First-principles data

Calculations on Y3In2Ga3O12 garnet with r2SCAN meta-GGA yield an occupation n_4s per Ga atom of 0.5, an occupied Ga 4s band center relative to the valence band maximum of -5.13 eV, an occupation n_4p per Ga atom of 0.8, an occupied Ga 4p band center relative to the valence band maximum of -3.03 eV, an occupation n_2p per O atom of 5.0 and an occupied O 2p band center relative to the valence band maximum of -1.92 eV.
With r2SCAN+rVV10, we obtain for RbRuH2Cl8 (#2) a net spin moment of 0.00 Bohr magnetons per atom.
Calculations on Cs2NiSb2 (#63) with r2SCAN+rVV10 yield a minimum nickel–antimony bond distance d_min of 2.52 Å, a minimum cesium–nickel bond distance d_min of 3.33 Å and a minimum cesium–antimony bond distance d_min of 3.83 Å.
Calculations on SrSiP2 (#122) with r2SCAN meta-GGA yield a K_0 of 60 GPa.
With r2SCAN meta-GGA, we obtain for KCuO2 (#63) a mean Bader effective charge Q_B of K of 0.86 e, a mean Bader effective charge Q_B of Cu of 1.22 e and a mean Bader effective charge Q_B of O of -1.04 e.
With r2SCAN meta-GGA, we obtain for Sr5CaAu6 (Immm) an interband imaginary permittivity ε″ at 3 eV of 7.5 and an interband imaginary permittivity ε″ at 5 eV of 4.6.
With r2SCAN meta-GGA, we obtain for TaNbMoFe (#216) a color coordinate L* of 85, an a* value of 0.00, a b* value of 5 and a chroma in the CIE L*a*b* colour space of 5.
With r2SCAN+rVV10, we obtain for Pb6WO6(BO3)2 (#63) a volume per atom of 16.1 A^3/atom.
With r2SCAN+U shifted to the HSE06 gap, we obtain for NaFe3O5 (Pnnm) a computed absorption edge offset above E_g of 0.53 eV, an energy at which direct absorption first reaches 10 per micrometre of 3.46 eV, a direct absorption coefficient at 589 nm of 0.00 per μm and a η_max of an ideal 0.5 μm thick solar cell (direct transitions only) of 5.5 %.
With r2SCAN meta-GGA, we obtain for MgRh2SnO6 (#146) a m_h (∥ ab) of 4.3 mₑ and a hole effective mass along the c axis of 2.8 mₑ.
Calculations on NaIn (Fd-3m) with r2SCAN meta-GGA yield a g(E_F) of 0.14 per eV per atom.
Calculations on In2Po3 (#44) with r2SCAN+rVV10 yield a λ at the reflectance dip of 420 nm and a reflectance at the dip of 35 %.
With HSE06 hybrid DFT, we obtain for Cr3N2 (R-3c) a computed bandgap of 0.00 eV.
With HSE06 hybrid DFT, we obtain for Cd2SiO4 (Fddd) a computed direct band gap of 3.32 eV and a computed band gap in the presence of spin-orbit coupling of 3.21 eV.
With r2SCAN meta-GGA, we obtain for Ni3Sn2 (Pnma) (remark: metallic, and in good metals electrons carry most of the heat) a bulk modulus divided by modulus of rigidity of 2.16, a P-wave velocity V_P of 5.07 km s⁻¹, a transverse elastic wave velocity v_t of 2.71 km s⁻¹, a Debye-averaged speed of sound of 3.03 km s⁻¹, a Debye characteristic temperature of 367 K and a minimum lattice thermal conductivity of 0.97 W/(m·K).
Calculations on Sc2Mn3Ru (#12) with r2SCAN meta-GGA yield an elastic constant C44 of 61.7 GPa, an elastic constant C55 of 61.8 GPa, an elastic constant C66 of 45.2 GPa, an elastic constant C15 of -14.1 GPa, an elastic constant C25 of 11.9 GPa and an elastic constant C35 of -0.7 GPa.
Calculations on ZrNi2As (#194) with r2SCAN meta-GGA (remark: metallic, and in good metals electrons carry most of the heat) yield a bulk modulus divided by modulus of rigidity of 2.44, a P-wave velocity V_P of 5.71 km s⁻¹, a transverse elastic wave velocity v_t of 2.94 km s⁻¹, a Debye-averaged speed of sound of 3.29 km s⁻¹, a Debye characteristic temperature of 405 K and a minimum lattice thermal conductivity of 1.1 W/(m·K).
With r2SCAN meta-GGA, we obtain for HfNi2Si2 (#139) a volume-normalised absorption cross-section of a small spherical particle in water over 400–700 nm of 16 μm²/μm³ and a volume-normalised absorption cross-section of a small spherical particle in water over 700–1350 nm of 8.5 μm²/μm³.
Calculations on Sc3Cu2Ga (#164) with r2SCAN meta-GGA yield a computed bandgap of 0.00 eV.
Calculations on Sm2Zn6Ge3 (#189) with r2SCAN meta-GGA yield an interband imaginary permittivity ε″ at 0.5 eV of 7.1, an interband imaginary permittivity ε″ at 0.75 eV of 13, an interband imaginary permittivity ε″ at 1 eV of 22, an interband imaginary permittivity ε″ at 1.25 eV of 22, an interband imaginary permittivity ε″ at 1.5 eV of 26 and an interband imaginary permittivity ε″ at 2 eV of 40.
With r2SCAN+rVV10, we obtain for Cs5CuP2 (#194) a ΔE_f of -0.39 eV per atom.
With r2SCAN+rVV10, we obtain for FeNbSe2 (#14) (remark: metallic, and in good metals electrons carry most of the heat) a bulk modulus divided by modulus of rigidity of 2.03, a P-wave velocity V_P of 3.32 km s⁻¹, a transverse elastic wave velocity v_t of 1.81 km s⁻¹, a Debye-averaged speed of sound of 2.02 km s⁻¹, a Debye characteristic temperature of 220 K and a minimum lattice thermal conductivity of 0.52 W/(m·K).
Calculations on AgCuVO4 (#82) with r2SCAN+U yield an occupation n_4d per Ag atom of 9.8, an occupied Ag 4d band center relative to the valence band maximum of -1.96 eV, an occupation n_3d per Cu atom of 9.2, an occupied Cu 3d band center relative to the valence band maximum of -4.07 eV, an occupation n_3d per V atom of 3.0 and an occupied V 3d band center relative to the valence band maximum of -4.11 eV.
With r2SCAN meta-GGA, we obtain for Ti2VSi2 (#127) a volume per atom of 14.5 A^3/atom.